Calculated properties

Within DD-RSH-CAM, an In dopant on a Sn site in monoclinic Se<sub>3</sub>SiSn (P2<sub>1</sub>/c) is found to have an ε(+/0) − E<sub>v</sub> of 0.98 eV, an E<sub>c</sub> − ε(+/0) of 1.40 eV, an ε(0/−) − E<sub>v</sub> of 1.01 eV and an E<sub>c</sub> − ε(0/−) of 1.38 eV.
A C dopant on an O site in monazite-type BiO<sub>4</sub>P (site 4e at 0.35 0.6 0.04) was studied in DD-RSH-CAM (remark: further charges may be stable), where its ε(4+/0) − E<sub>v</sub> equals 3.61 eV, its E<sub>c</sub> − ε(4+/0) equals 2.88 eV, its ε(0/2−) − E<sub>v</sub> equals 3.62 eV and its E<sub>c</sub> − ε(0/2−) equals 2.87 eV.
Within r²SCAN+rVV10 with HSE06 band edges, a Te antisite on the Zn site in monoclinic ordered Cd<sub>0.5</sub>Zn<sub>0.5</sub>Te (Cm) (site 2a at 0.75 0 0.42) is found to have an ε(2+/+) − E<sub>v</sub> of 0.04 eV, an E<sub>c</sub> − ε(2+/+) of 1.80 eV, an ε(+/0) − E<sub>v</sub> of 0.40 eV, an E<sub>c</sub> − ε(+/0) of 1.44 eV, an ε(0/−) − E<sub>v</sub> of 0.95 eV and an E<sub>c</sub> − ε(0/−) of 0.89 eV.
Interstitial H in monoclinic ordered MgSiAs<sub>0.5</sub>P<sub>1.5</sub> (C2) was studied in r²SCAN with HSE06 band edges, where its ε(+/−) − E<sub>v</sub> equals 1.39 eV and its E<sub>c</sub> − ε(+/−) equals 0.54 eV.
The Cu self-interstitial in chalcopyrite AlCuTe<sub>2</sub> was studied in r²SCAN+rVV10 with HSE06 band edges, where its ε(+/0) − E<sub>v</sub> equals 1.34 eV, its E<sub>c</sub> − ε(+/0) equals 0.92 eV, its ε(0/−) − E<sub>v</sub> equals 1.46 eV and its E<sub>c</sub> − ε(0/−) equals 0.80 eV.
Within DFT (r2SCAN), B on Ge's site next to S on Ge's site in diamond-cubic Ge (Fd-3m) is found to have an ε(+/0) − E<sub>v</sub> of 0.24 eV.
Within DFT (r2SCAN), a vacancy–As defect pair (v<sub>O</sub>–As<sub>Si</sub>) in α-quartz O<sub>2</sub>Si (remark: the host may rearrange around As_Si–v_O(+2); As_Si–v_O(+2) may not be converged; the host may rearrange around As_Si–v_O(+1)) is found to have an ε(2+/+) − E<sub>v</sub> of -0.30 eV.
Pt vacancy in Sr3MgPtO6 (R-3c) was studied in r²SCAN with HSE06 band edges, where its ε(0/2−) − E<sub>v</sub> equals 1.20 eV, its E<sub>c</sub> − ε(0/2−) equals 3.29 eV, its ε(3−/4−) − E<sub>v</sub> equals 1.85 eV and its E<sub>c</sub> − ε(3−/4−) equals 2.64 eV.
A Li vacancy defect in rhombohedral lithium tantalum fluoride (LiTaF<sub>6</sub>) (R-3) was studied in r²SCAN with HSE06 band edges, where its ε(+/0) − E<sub>v</sub> equals 1.29 eV, its E<sub>c</sub> − ε(+/0) equals 7.32 eV, its ε(0/−) − E<sub>v</sub> equals 1.53 eV and its E<sub>c</sub> − ε(0/−) equals 7.08 eV.
Within r²SCAN with HSE06 band edges, a Mg antisite on the vanadium site in brannerite-type MgO<sub>6</sub>V<sub>2</sub> is found to have an ε(2−/3−) − E<sub>v</sub> of 3.04 eV and an E<sub>c</sub> − ε(2−/3−) of 1.12 eV.
Within hybrid DFT (HSE06), a F dopant on an O site in rhombohedral ordered Ga<sub>1.5</sub>Al<sub>0.5</sub>O<sub>3</sub> (R-3) (site 18f at 0.01 0.7 0.12) is found to have an ε(+/0) − E<sub>v</sub> of 5.27 eV and an E<sub>c</sub> − ε(+/0) of 0.02 eV.
The O self-interstitial in trigonal magnesium niobium oxide (Mg<sub>4</sub>Nb<sub>2</sub>O<sub>9</sub>) (P-3c1) was studied in hybrid DFT (HSE06), where its ε(0/2−) − E<sub>v</sub> equals 3.02 eV and its E<sub>c</sub> − ε(0/2−) equals 2.25 eV.
A F dopant on a Se site in monoclinic bismuth selenide (BiSe<sub>2</sub>) (C2/m) (site 4i at 0.35 0 0.39) was studied in hybrid DFT (HSE06), where its ε(+/0) − E<sub>v</sub> equals 1.03 eV and its E<sub>c</sub> − ε(+/0) equals 0.00 eV.
Within r²SCAN with HSE06 band edges, Mg vacancy in Mg5Se4S (Immm) (site 2a at 0 0 0) (remark: further charges may be stable) is found to have an ε(2+/−) − E<sub>v</sub> of 0.33 eV, an E<sub>c</sub> − ε(2+/−) of 2.36 eV, an ε(−/2−) − E<sub>v</sub> of 0.52 eV and an E<sub>c</sub> − ε(−/2−) of 2.17 eV.
A Si vacancy defect in tetragonal Al<sub>2</sub>MgN<sub>4</sub>Si (I-42m) was studied in hybrid DFT (HSE06) (remark: further charges may be stable), where its ε(4+/3+) − E<sub>v</sub> equals 0.36 eV, its E<sub>c</sub> − ε(4+/3+) equals 4.13 eV, its ε(3+/2+) − E<sub>v</sub> equals 1.05 eV, its E<sub>c</sub> − ε(3+/2+) equals 3.43 eV, its ε(2+/+) − E<sub>v</sub> equals 1.96 eV and its E<sub>c</sub> − ε(2+/+) equals 2.52 eV.
Antisite K on the Er sublattice (K_Er) in ErH2K3O10Si3 (Pnma, orthorhombic) was studied in r²SCAN with HSE06 band edges (remark: further charges may be stable; 4f levels left out), where its ε(−/2−) − E<sub>v</sub> equals 2.92 eV and its E<sub>c</sub> − ε(−/2−) equals 3.61 eV.
Within hybrid DFT (HSE06), a Zr dopant on a La site in monoclinic CuLaSTe (P2<sub>1</sub>/c) (remark: further charges may be stable) is found to have an ε(+/0) − E<sub>v</sub> of 0.84 eV and an E<sub>c</sub> − ε(+/0) of 0.22 eV.
A Li dopant on a Be site in cubic cadmium beryllium sulfide (Cd<sub>3</sub>BeS<sub>4</sub>) (P-43m) was studied in DD-RSH-CAM, where its ε(+/−) − E<sub>v</sub> equals 0.73 eV and its E<sub>c</sub> − ε(+/−) equals 2.56 eV.
A Pb vacancy defect in trigonal O<sub>6</sub>PbSbV (P312) was studied in r²SCAN with HSE06 band edges (remark: further charges may be stable; The perfect crystal gains by a distortion that a defect or a carrier set off in another calculation, so it is probably unstable at 0 K, and these numbers are for the undistorted form), where its ε(2+/2−) − E<sub>v</sub> equals 0.33 eV and its E<sub>c</sub> − ε(2+/2−) equals 1.28 eV.
A C dopant on a P site in tetragonal ordered Mg<sub>0.5</sub>Cd<sub>0.5</sub>SiP<sub>2</sub> (I-4) was studied in hybrid DFT (HSE06) (remark: further charges may be stable), where its ε(0/−) − E<sub>v</sub> equals 0.29 eV and its E<sub>c</sub> − ε(0/−) equals 1.83 eV.
Within r²SCAN+rVV10 with HSE06 band edges, Ni on Sc's site in ScOCl (Pmmn) (remark: further charges may be stable) is found to have an ε(+/0) − E<sub>v</sub> of 1.32 eV, an E<sub>c</sub> − ε(+/0) of 4.68 eV, an ε(0/−) − E<sub>v</sub> of 1.73 eV, an E<sub>c</sub> − ε(0/−) of 4.27 eV, an ε(−/2−) − E<sub>v</sub> of 5.20 eV and an E<sub>c</sub> − ε(−/2−) of 0.80 eV.
Within hybrid DFT (HSE06), a Zn–C defect pair (Zn<sub>Ga</sub>–C<sub>Ga</sub>) in gallium nitride (GaN) is found to have an ε(+/0) − E<sub>v</sub> of 0.99 eV and an E<sub>c</sub> − ε(+/0) of 2.21 eV.
Within hybrid DFT (HSE06), interstitial H in HgTe (P3221) is found to have an ε(+/0) − E<sub>v</sub> of 0.95 eV and an E<sub>c</sub> − ε(+/0) of 0.00 eV.
Within DFT (r2SCAN), Be on Ga's site next to Ga on Sb's site in zinc-blende GaSb (F-43m) is found to have an ε(−/3−) − E<sub>v</sub> of 0.46 eV.
Within hybrid DFT (HSE06), interstitial Li in NiAs-type BaO (P63/mmc) is found to have an ε(+/0) − E<sub>v</sub> of 3.79 eV and an E<sub>c</sub> − ε(+/0) of 0.02 eV.
Interstitial Mg in Mg3HgTe4 (P-43m) was studied in hybrid DFT (HSE06) (remark: further charges may be stable), where its ε(2+/+) − E<sub>v</sub> equals 1.89 eV, its E<sub>c</sub> − ε(2+/+) equals 0.10 eV, its ε(+/0) − E<sub>v</sub> equals 1.96 eV and its E<sub>c</sub> − ε(+/0) equals 0.03 eV.
A Cl dopant on a S site in rhombohedral titanium sulfide (TiS<sub>2</sub>) (R-3m) was studied in hybrid DFT (HSE06), where its ε(+/0) − E<sub>v</sub> equals 0.66 eV and its E<sub>c</sub> − ε(+/0) equals 0.00 eV.
Within hybrid DFT (HSE06), Ti on Al's site in AlN (Fm-3m) is found to have an ε(+/0) − E<sub>v</sub> of 2.43 eV, an E<sub>c</sub> − ε(+/0) of 3.63 eV, an ε(0/−) − E<sub>v</sub> of 3.89 eV, an E<sub>c</sub> − ε(0/−) of 2.17 eV, an ε(−/2−) − E<sub>v</sub> of 5.12 eV and an E<sub>c</sub> − ε(−/2−) of 0.94 eV.
Within r²SCAN with HSE06 band edges, an Al dopant on a Mg site in tetragonal magnesium hafnium nitride (MgHfN<sub>2</sub>) (I4<sub>1</sub>/amd) is found to have an ε(+/0) − E<sub>v</sub> of 1.78 eV and an E<sub>c</sub> − ε(+/0) of 0.00 eV.
A C–S defect pair (C<sub>i</sub>–S<sub>C</sub>) in 4H-CSi (P6<sub>3</sub>mc) was studied in DFT (r2SCAN) (remark: S_C–C_i(+2) is lower with its parts further apart), where its ε(2+/+) − E<sub>v</sub> equals 0.25 eV.
Ba vacancy in Ba2NH (R-3m) was studied in r²SCAN with HSE06 band edges, where its ε(4+/0) − E<sub>v</sub> equals 0.64 eV, its E<sub>c</sub> − ε(4+/0) equals 1.34 eV, its ε(0/2−) − E<sub>v</sub> equals 1.62 eV and its E<sub>c</sub> − ε(0/2−) equals 0.36 eV.
Within hybrid DFT (HSE06), interstitial Cu in CuNbO3 (C2/m) (remark: further charges may be stable) is found to have an ε(2+/+) − E<sub>v</sub> of 0.13 eV and an E<sub>c</sub> − ε(2+/+) of 2.07 eV.